Relaxed structures from a DFT study of Ga on Si's site near the interface of Si3N4 on the polar faces of Al0.25Ga0.75N

They can include metastable forms and reference structures, such as a clean host or a free molecule. Learned potentials proposed many of the starting structures, and made any amorphous part.

A periodic cell (Al20Ga56H21N146Si49, charge -1), relaxed in r2SCAN:
292
Lattice="11.4786 0 0 -0.4415 11.4701 0 -0.3003 -0.2072 23.7841" pbc="T T T"
N 10.198 1.222 0.502
N 0.063 6.609 0.538
N 9.185 4.403 0.696
N 6.076 5.004 0.75
N 6.993 1.967 0.769
N 3.862 2.689 0.82
N 10.556 9.686 0.819
N 4.182 11.111 0.841
N 0.769 3.519 0.863
N 8.296 7.372 0.876
N 5.215 8.041 0.946
N 2.099 8.89 0.903
N 7.442 10.418 0.851
N 3.1 5.791 0.956
N 1.598 0.444 1.058
Ga 8.729 2.49 1.247
Ga 6.459 0.235 1.302
Ga 10.145 7.859 1.296
Al 9.216 10.958 1.266
Al 0.381 1.698 1.409
Ga 5.692 3.165 1.398
Ga 2.604 4.078 1.446
Ga 10.97 4.874 1.404
Ga 7.825 5.571 1.422
Al 4.759 6.279 1.431
Ga 1.805 7.061 1.366
Al 0.832 10.188 1.421
Ga 3.329 0.905 1.501
Ga 6.957 8.655 1.483
Ga 3.869 9.336 1.531
N 9.193 10.942 3.198
N 6.505 0.199 3.31
N 0.322 1.777 3.313
N 8.768 2.52 3.252
N 10.953 4.85 3.316
N 7.81 5.551 3.348
N 10.087 7.841 3.267
N 3.466 0.973 3.44
N 5.65 3.319 3.354
N 2.569 4.054 3.404
N 4.816 6.326 3.369
N 1.724 7.108 3.382
N 6.942 8.621 3.412
N 0.831 10.081 3.351
N 3.877 9.324 3.465
Ga 1.653 0.45 3.916
Ga 10.064 1.239 3.936
Ga 6.976 1.993 3.898
Ga 9.186 4.291 3.937
Al 3.032 5.832 3.91
Ga 8.316 7.353 3.944
Ga 10.516 9.654 3.907
Ga 7.425 10.441 3.931
Ga 3.891 2.764 4.001
Ga 0.794 3.532 3.973
Al 6.075 5.057 3.959
Ga -0.046 6.618 3.979
Al 5.207 8.083 3.991
Al 2.114 8.859 3.994
Ga 4.334 11.149 4.021
N 6.094 5.045 5.849
N 2.983 5.85 5.846
N 1.669 0.467 5.901
N 10.072 1.23 5.893
N 6.968 1.956 5.885
N 3.88 2.762 5.943
N 0.758 3.555 5.929
N 9.233 4.305 5.893
N -0.053 6.566 5.937
N 8.318 7.366 5.89
N 5.181 8.133 5.881
N 2.14 8.859 5.902
N 10.507 9.658 5.87
N 7.4 10.463 5.899
N 4.355 11.138 5.984
Al 6.529 0.217 6.519
Ga 3.434 0.967 6.55
Ga 0.362 1.743 6.549
Ga 8.737 2.504 6.498
Ga 5.659 3.261 6.521
Ga 2.553 4.062 6.518
Al 10.961 4.812 6.513
Ga 7.858 5.567 6.479
Ga 4.761 6.327 6.498
Al 1.701 7.103 6.478
Ga 10.091 7.881 6.516
Ga 6.962 8.651 6.482
Al 3.876 9.372 6.502
Ga 0.805 10.151 6.537
Ga 9.185 10.919 6.529
N 6.52 0.223 8.427
N 8.735 2.511 8.448
N 10.967 4.802 8.412
N 7.808 5.566 8.418
N 1.702 7.108 8.371
N 6.929 8.636 8.433
N 3.901 9.34 8.4
N 3.402 1.008 8.521
N 0.394 1.707 8.527
N 5.616 3.291 8.483
N 2.589 4.016 8.479
N 4.81 6.327 8.464
N 10.083 7.921 8.464
N 0.822 10.2 8.519
N 9.191 10.921 8.487
Ga 9.174 4.322 9.017
Al 6.09 5.043 9.031
Ga -0.062 6.615 9.016
Ga 8.294 7.37 9.004
Al 5.204 8.107 9.008
Ga 10.064 1.242 9.1
Ga 6.96 2.003 9.086
Al 3.879 2.765 9.082
Ga 0.815 3.526 9.115
Ga 2.999 5.829 9.065
Ga 2.132 8.87 9.101
Ga 7.409 10.416 9.073
Ga 4.292 11.142 9.053
Al 1.698 0.461 9.161
Ga 10.538 9.701 9.184
N 9.165 4.326 10.942
N 6.109 5.016 10.923
N -0.042 6.657 10.941
N 8.32 7.393 10.916
N 5.193 8.116 10.896
N 10.042 1.303 11.049
N 3.881 2.779 10.982
N 2.941 5.862 11.008
N 7.413 10.422 11.036
N 4.247 11.063 11
N 1.671 0.464 11.095
N 7.014 1.986 11.064
N 0.786 3.505 11.114
N 2.156 8.823 11.075
N 10.538 9.765 11.211
Ga 10.939 4.88 11.512
Ga 4.762 6.302 11.506
Ga 6.45 0.167 11.598
Al 0.328 1.715 11.641
Al 8.762 2.591 11.569
Ga 5.647 3.248 11.61
Ga 7.834 5.636 11.58
Ga 10.072 7.912 11.604
Ga 6.965 8.611 11.557
Al 3.904 9.283 11.601
Ga 3.464 0.985 11.688
Ga 2.571 4.075 11.734
Al 1.648 7.085 11.664
Ga 9.107 11.031 11.754
Ga 0.923 10.127 11.881
H 0.203 1.505 13.216
H 3.766 1.158 13.27
N 6.074 -0.023 13.432
N 8.923 2.958 13.374
N 10.76 5.216 13.434
N 4.986 6.165 13.39
N 6.96 8.326 13.45
N 8.042 5.792 13.501
N 1.367 7.162 13.532
N 9.961 7.832 13.499
N 4.023 8.718 13.549
N 2.9 4.321 13.598
N 5.537 3.179 13.699
N 8.987 -0.011 13.816
N 1.543 9.833 13.842
H 6.505 3.438 13.922
H -0.053 4.542 13.853
Si 9.12 4.584 13.927
H 4.214 9.655 13.943
Si 8.362 7.441 14.023
Si 5.462 7.661 14.027
Si 4.494 4.729 14.13
Si -0.238 6.85 14.102
H 0.414 2.645 14.252
Si 2.354 8.338 14.334
Si 5.564 1.349 14.403
H 9.294 10.971 14.358
Si 8.812 1.722 14.54
Si 6.923 11.178 14.532
N 0.52 3.392 14.954
N 7.226 1.408 15.111
Si 2.137 3.919 15.066
Si 0.867 10.59 15.15
N 1.468 0.804 15.382
N 3.342 2.769 15.635
N 9.191 4.327 15.591
N 10.641 10.631 15.567
N 4.609 0.523 15.733
N 10.061 1.825 15.748
N 5.655 7.696 15.729
N 8.428 7.878 15.736
N 4.614 4.951 15.835
N -0.396 6.786 15.849
N 6.569 10.242 15.912
Si 10.593 3.438 15.997
N 2.76 7.996 16.015
Si 2.984 1.212 16.081
Si -0.159 0.79 16.159
H 9.041 5.105 16.22
N 1.923 5.218 16.23
Si 6.988 8.597 16.36
H 6.633 2.379 16.629
Si 4.56 3.454 16.659
Si 9.798 7.588 16.739
Si 4.337 7.937 16.738
N 1.258 10.005 16.795
Si 5.128 10.921 16.801
Si 3.407 5.423 17.038
Si 0.491 5.724 16.977
Si -0.389 10.194 17.19
N 5.946 2.764 17.293
N 4.172 9.582 17.33
N 11.079 4.127 17.454
Si 2.469 9.134 17.537
N 2.603 1.339 17.727
H 6.88 5.994 17.745
N 10.242 8.924 17.796
N -0.235 0.295 17.897
N 9.476 6.388 17.9
N 3.584 3.981 17.997
N 4.068 6.692 17.951
N 6.408 0.286 18.122
N 6.988 8.664 18.06
H 2.161 0.572 18.213
N 0.685 6.694 18.394
Si 5.982 1.813 18.723
Si 8.032 5.998 18.659
Ga 7.184 10.473 18.732
Si 2.862 2.655 18.752
Si 10.127 3.81 18.922
N 9.672 2.146 19.105
Si 10.682 6.391 19.176
N 2.109 8.773 19.247
N 8.488 4.467 19.265
Si 10.445 0.631 19.415
Si 10.232 9.203 19.513
N 4.316 2.018 19.623
H 8.777 2.182 19.595
Si 6.575 8.079 19.641
Si 4.324 6.227 19.671
N 9.015 10.583 19.687
Si 1.649 7.226 19.814
N 1.665 2.999 19.939
N -0.389 4.872 19.905
N 5.479 4.851 20.012
N 6.641 2.565 20.14
N 2.632 5.814 20.122
N 7.623 6.833 20.149
N 10.067 7.646 20.107
N 4.004 10.528 20.086
N 4.992 7.754 20.208
N 2.238 0.361 20.261
Si 7.194 4.196 20.329
N 6.675 9.664 20.436
N 0.05 9.894 20.355
Si 1.295 4.615 20.491
Si 3.92 0.526 20.568
Si 5.056 3.266 20.59
Si 1.833 10.059 20.584
Si 4.954 9.427 20.935
Si 1.272 1.543 20.959
H -0.328 10.58 21.008
N 11.112 0.941 21.082
Si 8.913 7.309 21.296
Si 8.125 10.151 21.281
N 0.782 7.29 21.426
H 0.352 8.216 21.459
N 8.569 0.296 21.967
N 7.38 4.358 22.07
N 8.694 8.795 22.074
N 4.151 0.842 22.246
N 4.552 3.517 22.197
N 0.884 4.783 22.196
N 9.647 5.962 22.205
N 2.199 9.879 22.226
Si 9.931 1.298 22.433
N 10.173 3.052 22.407
H 5.384 6.071 22.363
H 7.728 0.542 22.494
N 1.722 2.228 22.47
Si -0.064 6.193 22.507
N 4.985 9.64 22.573
Si 9.006 4.391 22.716
Si 5.753 4.711 22.786
Si 3.479 2.276 22.887
Si 0.448 3.326 22.923
Si 3.624 10.601 22.857
H 7.944 7.269 23.646
H 1.876 8.848 23.637
H 10.224 9.434 23.575
H 6.922 10.065 23.643
H 4.901 8.099 23.72

A periodic cell (Al20Ga56H21N146Si49, charge -2, net moment 1 μB), relaxed in r2SCAN:
292
Lattice="11.4786 0 0 -0.4415 11.4701 0 -0.3003 -0.2072 23.7841" pbc="T T T"
N 10.197 1.217 0.504
N 0.064 6.605 0.536
N 9.185 4.398 0.694
N 6.075 5.001 0.741
N 6.993 1.965 0.765
N 3.863 2.688 0.814
N 10.556 9.685 0.817
N 7.442 10.417 0.85
N 4.184 11.109 0.841
N 0.768 3.515 0.861
N 3.1 5.791 0.948
N 8.296 7.37 0.871
N 5.214 8.04 0.943
N 2.097 8.891 0.901
N 1.597 0.444 1.056
Ga 8.729 2.487 1.247
Ga 6.459 0.235 1.304
Ga 10.146 7.857 1.292
Al 9.215 10.956 1.266
Al 0.38 1.696 1.41
Ga 5.692 3.164 1.394
Ga 2.604 4.078 1.441
Ga 10.97 4.872 1.401
Ga 7.825 5.57 1.416
Al 4.759 6.278 1.425
Ga 1.805 7.063 1.361
Al 0.832 10.188 1.42
Ga 3.328 0.905 1.498
Ga 6.956 8.655 1.48
Ga 3.866 9.334 1.529
N 8.766 2.525 3.249
N 9.191 10.946 3.195
N 6.503 0.205 3.306
N 0.32 1.781 3.312
N 5.649 3.326 3.348
N 10.951 4.855 3.311
N 7.809 5.556 3.342
N 10.087 7.845 3.262
N 0.829 10.086 3.348
N 3.464 0.979 3.435
N 2.567 4.06 3.397
N 4.815 6.331 3.362
N 1.723 7.113 3.376
N 6.94 8.627 3.406
N 3.876 9.329 3.46
Ga 1.652 0.455 3.917
Ga 10.061 1.245 3.937
Ga 6.974 2 3.9
Ga 9.185 4.296 3.936
Al 3.03 5.838 3.908
Ga 8.315 7.359 3.941
Ga 10.514 9.659 3.906
Ga 7.423 10.447 3.932
Ga 3.891 2.77 3.998
Ga 0.793 3.538 3.971
Al 6.074 5.064 3.957
Ga -0.047 6.623 3.977
Al 5.206 8.09 3.987
Al 2.113 8.864 3.991
Ga 4.332 11.156 4.019
N 6.092 5.059 5.843
N 2.979 5.862 5.839
N 1.666 0.478 5.896
N 10.066 1.242 5.89
N 6.965 1.969 5.879
N 3.879 2.775 5.935
N 0.755 3.567 5.923
N 9.232 4.315 5.887
N -0.056 6.577 5.932
N 8.316 7.38 5.883
N 5.18 8.149 5.873
N 2.139 8.869 5.895
N 10.503 9.668 5.865
N 7.397 10.476 5.895
N 4.353 11.152 5.977
Al 6.526 0.232 6.522
Ga 0.357 1.756 6.548
Ga 8.731 2.515 6.505
Ga 5.656 3.275 6.526
Ga 2.551 4.073 6.518
Al 10.959 4.823 6.516
Ga 7.858 5.581 6.477
Ga 4.757 6.345 6.494
Al 1.698 7.116 6.479
Ga 10.088 7.893 6.519
Ga 6.96 8.664 6.484
Al 3.873 9.388 6.502
Ga 0.803 10.16 6.536
Ga 9.182 10.93 6.532
Ga 3.432 0.981 6.552
N 6.517 0.246 8.423
N 8.725 2.527 8.449
N 10.963 4.817 8.411
N 7.812 5.588 8.407
N 4.803 6.359 8.448
N 1.697 7.126 8.367
N 6.928 8.657 8.429
N 3.896 9.365 8.395
N 3.397 1.028 8.512
N 0.386 1.725 8.515
N 5.614 3.316 8.479
N 2.586 4.033 8.471
N 10.081 7.936 8.462
N 0.817 10.21 8.508
N 9.189 10.937 8.483
Ga 9.168 4.338 9.025
Al 6.086 5.078 9.018
Ga -0.064 6.63 9.021
Ga 8.29 7.39 9.013
Al 5.201 8.137 9.012
Al 1.689 0.475 9.148
Ga 10.057 1.259 9.105
Ga 6.947 2.022 9.113
Al 3.879 2.784 9.094
Ga 0.815 3.541 9.119
Ga 2.997 5.846 9.065
Ga 2.133 8.888 9.106
Ga 7.403 10.44 9.081
Ga 4.291 11.169 9.064
Ga 10.535 9.717 9.189
N 9.156 4.342 10.948
N 6.105 5.092 10.882
N -0.042 6.671 10.943
N 8.32 7.42 10.923
N 5.192 8.172 10.894
N 10.032 1.32 11.046
N 3.879 2.8 10.977
N 2.939 5.881 10.995
N 7.411 10.451 11.03
N 4.244 11.104 10.998
N 1.642 0.471 11.056
N 6.996 2.011 11.083
N 0.784 3.518 11.11
N 2.16 8.844 11.078
N 10.534 9.776 11.208
Ga 10.938 4.89 11.514
Ga 4.759 6.357 11.502
Ga 6.439 0.187 11.643
Al 0.323 1.724 11.631
Al 8.746 2.603 11.581
Ga 5.64 3.326 11.644
Ga 7.818 5.659 11.579
Ga 10.073 7.926 11.614
Ga 6.967 8.647 11.568
Al 3.906 9.335 11.616
Ga 3.43 1.011 11.695
Ga 2.581 4.088 11.744
Al 1.654 7.1 11.666
Ga 9.104 11.046 11.764
Ga 0.918 10.148 11.877
H 0.215 1.494 13.204
H 3.582 1.063 13.264
N 8.934 2.948 13.386
N 10.766 5.216 13.435
N 4.878 6.336 13.385
N 5.602 3.595 13.536
N 8.047 5.799 13.499
N 1.373 7.171 13.531
N 9.969 7.835 13.51
N 6.983 8.364 13.467
N 5.662 11.244 13.462
N 2.897 4.37 13.597
N 4.009 8.821 13.571
N 9.021 -0.042 13.803
H 6.551 3.82 13.823
N 1.511 9.83 13.845
H -0.047 4.539 13.851
Si 9.121 4.579 13.927
H 4.169 9.771 13.941
Si 8.366 7.443 14.029
Si 5.445 7.768 14.031
Si 4.511 4.838 14.078
Si -0.228 6.849 14.104
H 0.421 2.631 14.246
Si 2.36 8.354 14.331
H 9.342 10.958 14.34
Si 5.511 1.149 14.44
Si 8.795 1.692 14.537
Si 6.965 11.09 14.549
N 0.532 3.378 14.945
Si 2.163 3.896 15.05
N 7.231 1.315 15.1
Si 0.858 10.579 15.162
N 1.453 0.787 15.405
N 3.348 2.716 15.611
N 9.205 4.326 15.59
N 10.635 10.608 15.593
N 10.056 1.81 15.748
N 5.66 7.693 15.735
N 8.438 7.852 15.749
N 4.562 0.356 15.81
N 4.607 4.947 15.813
N -0.381 6.773 15.855
Si 10.602 3.421 15.983
N 2.769 7.996 16.015
N 6.603 10.207 15.976
Si 2.987 1.166 16.097
Si -0.169 0.774 16.17
H 9.069 5.105 16.221
N 1.933 5.186 16.239
Si 7.001 8.561 16.387
H 6.622 2.284 16.581
Si 4.585 3.42 16.585
Si 9.814 7.571 16.744
Si 4.34 7.894 16.75
N 1.269 9.991 16.811
Si 5.119 10.842 16.858
Si 3.425 5.378 17.033
Si 0.504 5.698 16.975
N 5.952 2.703 17.248
Si -0.376 10.178 17.208
N 4.198 9.497 17.419
N 11.081 4.104 17.451
Si 2.477 9.101 17.542
N 2.584 1.322 17.737
H 6.883 5.972 17.751
N 10.259 8.902 17.811
N -0.236 0.278 17.914
N 9.483 6.372 17.905
N 3.624 3.935 17.969
N 4.07 6.649 17.955
N 7.019 8.614 18.088
N 6.399 0.239 18.163
H 2.129 0.563 18.221
N 0.689 6.664 18.399
Si 5.989 1.791 18.702
Si 2.875 2.638 18.737
Si 8.038 5.985 18.66
Ga 7.207 10.437 18.727
Si 10.129 3.789 18.914
N 9.669 2.127 19.113
Si 10.686 6.368 19.178
N 8.494 4.452 19.262
N 2.105 8.741 19.253
Si 10.443 0.613 19.424
Si 10.249 9.182 19.526
N 4.324 1.992 19.618
H 8.772 2.167 19.597
Si 4.323 6.202 19.667
Si 6.578 8.05 19.66
N 9.022 10.558 19.702
Si 1.651 7.198 19.814
N 1.681 2.984 19.937
N -0.387 4.846 19.906
N 5.483 4.834 20.012
N 6.647 2.552 20.121
N 2.635 5.786 20.124
N 10.073 7.624 20.115
N 3.953 10.486 20.119
N 7.625 6.802 20.166
N 4.991 7.727 20.22
N 2.236 0.344 20.272
Si 7.198 4.182 20.322
N 6.669 9.644 20.443
N 0.067 9.871 20.369
Si 1.3 4.593 20.488
Si 3.916 0.517 20.568
Si 5.063 3.245 20.577
Si 1.867 10.036 20.586
Si 4.95 9.399 20.942
Si 1.275 1.532 20.956
H -0.307 10.562 21.017
N 11.114 0.927 21.088
Si 8.917 7.288 21.299
Si 8.123 10.13 21.285
N 0.79 7.271 21.431
H 0.369 8.201 21.46
N 8.572 0.277 21.973
N 7.384 4.337 22.066
N 8.691 8.773 22.079
N 4.156 0.832 22.245
N 4.558 3.501 22.187
N 0.886 4.768 22.195
N 9.651 5.943 22.209
N 2.199 9.861 22.245
Si 9.933 1.284 22.433
N 10.173 3.037 22.41
H 5.39 6.059 22.354
H 7.732 0.526 22.498
N 1.723 2.216 22.47
Si -0.06 6.179 22.506
N 4.991 9.631 22.578
Si 9.007 4.376 22.714
Si 5.756 4.698 22.775
Si 3.482 2.268 22.882
Si 0.449 3.313 22.921
Si 3.627 10.591 22.858
H 7.946 7.276 23.642
H 1.876 8.863 23.629
H 10.225 9.432 23.573
H 6.916 10.066 23.642
H 4.902 8.103 23.718

A periodic cell (Al20Ga56H21N146Si49, net moment 1 μB), relaxed in HSE06:
292
Lattice="11.4786 0 0 -0.4415 11.4701 0 -0.3003 -0.2072 23.7841" pbc="T T T"
H 7.237 10.328 0.053
N 10.21 1.185 0.504
N 0.054 6.606 0.522
N 9.182 4.389 0.689
N 7.01 1.962 0.798
N 3.868 2.681 0.813
N 0.766 3.5 0.844
N 6.078 5.001 0.751
N 10.567 9.667 0.832
N 4.298 11.094 0.797
N 8.306 7.356 0.917
N 5.245 8.032 0.93
N 2.129 8.889 0.853
N 1.641 0.404 0.974
N 3.108 5.787 0.952
N 7.471 10.412 1.031
Ga 8.759 2.481 1.258
Ga 10.145 7.839 1.322
Al 9.254 10.952 1.328
Ga 6.541 0.268 1.448
Al 0.411 1.663 1.377
Ga 5.707 3.169 1.405
Ga 2.597 4.071 1.442
Ga 10.967 4.857 1.393
Ga 7.834 5.56 1.429
Ga 1.796 7.037 1.365
Al 0.841 10.175 1.429
Ga 3.36 0.884 1.464
Al 4.765 6.258 1.453
Ga 3.902 9.326 1.505
Ga 6.993 8.619 1.552
N 9.229 10.929 3.245
N 0.359 1.748 3.286
N 8.793 2.507 3.261
N 10.968 4.838 3.306
N 10.105 7.831 3.288
N 0.861 10.068 3.336
N 6.527 0.203 3.388
N 3.492 0.952 3.4
N 5.666 3.313 3.357
N 2.582 4.043 3.393
N 7.824 5.538 3.356
N 4.827 6.321 3.373
N 1.736 7.104 3.365
N 3.898 9.319 3.428
N 6.95 8.606 3.459
Ga 1.684 0.438 3.927
Ga 10.098 1.234 3.95
Ga 7.002 2.009 3.941
Ga 9.204 4.282 3.947
Al 3.042 5.821 3.914
Ga 10.546 9.636 3.933
Ga 3.906 2.751 3.995
Ga 0.807 3.515 3.963
Al 6.09 5.05 3.973
Ga -0.031 6.601 3.986
Ga 8.333 7.333 3.972
Al 5.216 8.073 4.015
Al 2.139 8.846 3.997
Ga 7.455 10.428 3.975
Ga 4.344 11.139 4.045
N 2.994 5.841 5.842
N 1.69 0.459 5.897
N 10.092 1.227 5.9
N 6.985 1.959 5.907
N 3.892 2.75 5.933
N 0.771 3.544 5.918
N 9.248 4.299 5.897
N 6.104 5.042 5.857
N -0.036 6.558 5.936
N 8.333 7.359 5.908
N 5.188 8.129 5.894
N 2.159 8.852 5.897
N 10.531 9.649 5.883
N 7.419 10.456 5.925
N 4.365 11.13 5.992
Al 6.544 0.213 6.535
Ga 8.759 2.5 6.517
Ga 5.665 3.259 6.534
Ga 2.564 4.052 6.518
Al 10.978 4.803 6.518
Ga 7.871 5.559 6.493
Ga 4.769 6.32 6.509
Al 1.716 7.094 6.484
Ga 10.108 7.872 6.531
Ga 6.973 8.644 6.501
Al 3.888 9.366 6.522
Ga 0.826 10.144 6.55
Ga 9.207 10.915 6.546
Ga 3.448 0.964 6.567
Ga 0.38 1.737 6.558
N 6.529 0.223 8.438
N 10.98 4.797 8.413
N 7.819 5.561 8.426
N 1.713 7.104 8.372
N 6.939 8.634 8.443
N 3.911 9.338 8.411
N 3.414 1.006 8.527
N 0.407 1.704 8.528
N 8.748 2.508 8.459
N 5.623 3.289 8.489
N 2.599 4.013 8.475
N 4.819 6.324 8.467
N 10.096 7.917 8.472
N 0.836 10.197 8.521
N 9.204 10.92 8.497
Ga 9.187 4.319 9.027
Al 6.1 5.04 9.04
Ga -0.05 6.61 9.021
Ga 8.304 7.366 9.012
Al 5.215 8.103 9.017
Ga 10.077 1.24 9.111
Ga 6.971 2.003 9.096
Al 3.887 2.766 9.095
Ga 0.828 3.522 9.121
Ga 3.008 5.824 9.071
Ga 2.143 8.864 9.107
Ga 7.418 10.416 9.085
Ga 4.304 11.141 9.067
Al 1.708 0.459 9.168
Ga 10.55 9.699 9.192
N 9.176 4.33 10.949
N 6.117 5.015 10.93
N -0.035 6.655 10.944
N 8.328 7.395 10.92
N 5.2 8.113 10.901
N 3.886 2.781 10.992
N 2.946 5.86 11.011
N 7.419 10.427 11.046
N 4.256 11.063 11.009
N 1.675 0.463 11.094
N 10.051 1.305 11.055
N 7.021 1.99 11.069
N 0.795 3.508 11.113
N 2.161 8.82 11.073
N 10.544 9.767 11.211
Ga 10.948 4.88 11.521
Ga 4.768 6.299 11.507
Ga 6.456 0.174 11.61
Al 0.337 1.72 11.642
Al 8.771 2.595 11.574
Ga 5.653 3.249 11.617
Ga 7.843 5.639 11.584
Ga 10.081 7.912 11.604
Ga 6.973 8.613 11.559
Al 3.909 9.28 11.596
Ga 3.465 0.983 11.696
Ga 2.576 4.075 11.745
Al 1.653 7.084 11.668
Ga 9.115 11.036 11.759
Ga 0.928 10.127 11.874
H 0.22 1.523 13.219
H 3.725 1.152 13.279
N 6.084 0.021 13.448
N 8.928 2.97 13.377
N 10.77 5.222 13.444
N 4.991 6.157 13.39
N 6.963 8.325 13.449
N 8.052 5.8 13.501
N 1.367 7.168 13.537
N 9.966 7.837 13.496
N 4.026 8.717 13.543
N 2.891 4.335 13.614
N 5.535 3.186 13.72
N 8.992 0.012 13.827
N 1.547 9.838 13.829
H 6.5 3.457 13.937
H -0.049 4.554 13.868
Si 9.128 4.593 13.925
H 4.223 9.65 13.935
Si 8.37 7.448 14.022
Si 5.465 7.657 14.014
Si 4.485 4.732 14.14
Si -0.24 6.86 14.109
H 0.424 2.666 14.276
Si 2.358 8.349 14.318
Si 5.592 1.382 14.432
H 9.297 10.999 14.374
Si 8.827 1.741 14.549
Si 6.93 11.209 14.543
N 0.527 3.404 14.982
N 7.244 1.432 15.138
Si 2.136 3.95 15.091
Si 0.877 10.608 15.129
N 1.505 0.819 15.364
N 9.189 4.34 15.59
N 10.654 10.67 15.553
N 3.346 2.798 15.653
N 5.659 7.7 15.712
N 8.439 7.905 15.728
N 4.632 0.559 15.755
N 10.079 1.848 15.751
N 4.592 4.978 15.846
N -0.41 6.811 15.857
N 6.573 10.261 15.911
Si 10.592 3.465 16.005
N 2.776 8.009 16.008
Si -0.115 0.829 16.132
Si 3.006 1.232 16.084
H 9.042 5.131 16.2
N 1.892 5.247 16.262
Si 6.988 8.609 16.335
H 6.617 2.391 16.631
Si 4.553 3.484 16.674
Si 9.8 7.634 16.75
Si 4.361 7.948 16.736
N 1.258 10.02 16.762
Si 5.154 10.939 16.815
Si 3.384 5.451 17.037
Si 0.444 5.756 17.001
Si -0.385 10.232 17.177
N 5.934 2.777 17.299
N 4.175 9.596 17.318
N 11.056 4.185 17.457
Si 2.476 9.139 17.451
N 2.601 1.349 17.737
H 6.867 5.974 17.66
N 10.283 8.948 17.814
N -0.132 0.366 17.867
N 9.457 6.451 17.928
N 3.571 4.012 18.011
N 4.049 6.714 17.957
N 6.958 8.641 18.022
H 1.964 0.657 18.104
N 6.407 0.281 18.164
N 0.615 6.747 18.422
Si 7.989 6.02 18.608
Si 5.985 1.826 18.722
Si 2.826 2.686 18.737
Ga 7.287 10.481 18.764
Si 10.091 3.875 18.904
N 9.679 2.206 19.067
N 8.449 4.495 19.235
Si 10.606 6.494 19.242
N 2.127 8.788 19.191
Si 10.416 0.671 19.328
H 8.773 2.218 19.53
Si 10.143 9.31 19.535
N 9.062 10.689 19.491
N 4.271 2.059 19.633
Si 6.5 8.069 19.579
Si 4.265 6.218 19.664
Si 1.613 7.231 19.776
N 1.603 2.996 19.916
N -0.443 4.934 19.908
N 4.122 10.686 19.929
N 5.431 4.88 20.02
N 6.605 2.613 20.135
N 2.575 5.816 20.106
N 7.518 6.791 20.105
N 4.906 7.752 20.225
N 9.922 7.759 20.183
Si 7.159 4.262 20.312
N 6.578 9.62 20.3
N 2.227 0.322 20.362
Si 1.827 10.03 20.424
Si 1.225 4.626 20.473
N 0.067 9.866 20.453
Si 3.896 0.606 20.559
Si 5.035 3.3 20.585
Si 4.791 9.406 20.869
Si 1.214 1.554 20.951
H -0.291 10.657 20.995
N 11.07 0.924 21.056
Si 8.725 7.323 21.325
N 0.725 7.307 21.39
H 0.216 8.192 21.361
N 3.071 9.7 21.737
Si 7.284 9.988 21.817
N 8.406 0.196 22.083
N 7.348 4.375 22.062
N 4.176 0.899 22.234
N 4.529 3.548 22.196
N 0.821 4.775 22.183
N 9.586 5.969 22.195
N 8.237 8.65 22.239
Si 9.849 1.205 22.411
N 1.714 2.239 22.448
N 10.118 2.997 22.403
H 5.358 6.088 22.378
N 5.532 10.001 22.407
H 7.634 0.715 22.517
Si -0.134 6.188 22.477
Si 8.977 4.377 22.706
Si 5.741 4.727 22.786
Si 4.06 10.777 22.84
Si 3.459 2.331 22.885
Si 0.395 3.307 22.904
H 1.912 8.693 23.617
H 10.214 9.441 23.594
H 7.956 7.353 23.693
H 4.981 7.901 23.698
